[SevenNet-l3i5 (machine-learned potential)] CsRbKCdF5 [Imm2]: E_form = -2.6 eV/atom
[hybrid DFT (HSE06)] calcium indium oxide [Cmcm], N replacing O (next to 2 Ca and 3 In), 1/16 substitution: substitutional energy = 5.2 eV
[PET-MAD-S 1.6 (machine-learned potential)] MgPb2S3 [P-3m1] (remark: without LO-TO splitting): highest-frequency Γ mode without LO–TO splitting = 286 cm-1
[optB88-vdW] Rh2Pt [P-3m1], neutral vacant Pt site, simulation box of 27 atoms: DOS within ~0.4 eV of EF = 1.503 states/eV per atom
[HSEsol] La2PdAs (001) surface [Cmcm], d_slab = 4.4 Å: DOS within ~0.2 eV of EF = 0.865 states/eV per atom
[HSE12s] HfZrBiSb (11-20) surface [P-3m1], d_slab = 4.1 Å: DOS within ~0.2 eV of EF = 0.487 states/eV per atom
[DFT (PBEsol)] Ti3Mn3SiAs2 [P-62m], P replacing As, 1/6 substitution (remark: doubtful: the cells may be in different spin or electronic states, so their differences needn't come from the stated change): DOS within ~0.4 eV of EF = 0.631 states/eV per atom, degree of spin polarisation around EF = -0.17 %, total spin moment per cell = 2.465 μB, largest atomic spin magnetic moment = 0.454 μB
[r²SCAN+rVV10] Sn4S6SeTe [Cm], In replacing Sn (next to 5 S and 1 Te), 1/8 substitution: total spin moment per cell = 1 μB, largest atomic spin magnetic moment = 0.329 μB
[PET-MAD-S 1.6 (machine-learned potential)] HfTiAuN [Cmcm]: E_form = -1.3 eV/atom
[optPBE-vdW] Ca2RhPdN [P4/mmm], neutral Pd-on-Ca antisite defect, simulation box of 40 atoms: DOS within ~0.4 eV of EF = 0.445 states/eV per atom
[r²SCAN+D3(BJ)] Mg6RhAg [I4/mmm], neutral Ag vacancy, 72-atom cell: DOS within ~0.4 eV of EF = 0.332 states/eV per atom
[HSE12] Mg3YCu8 [Cm], Ag replacing Cu (site 1 of 4), 1/24 substitution: DOS within ~0.4 eV of EF = 0.360 states/eV per atom
[vdW-DF-cx] Ca6GaAl [I4/mmm], (100) surface, 7.9 Å film (remark: doubtful: it includes the strain energy of another functional's geometry): surface energy γ = 0.8 J/m2
[DFT (PBEsol)] SrAgCuSi2 [I-4m2], Cd replacing Ag, 1/5 substitution: substitutional energy = 0.2 eV
[hybrid DFT (HSE06)] Ca3Mg2Au3 [P63/mcm], neutral Au vacancy, 32-atom cell, from the pure elements (remark: doubtful: it includes the strain energy of another functional's geometry): formation energy E_f = 1.5 eV
[hybrid DFT (HSE06)] FrCuO2 (100) surface [Cmcm], d_slab = 11.0 Å: conduction band minimum below the vacuum level = 1.8 eV